r2SCAN run on MgZr5In3 in P6_3/mcm, No. 193 finished: minimum swap energy ΔE_swap over pairs of unlike atoms = 0.67 eV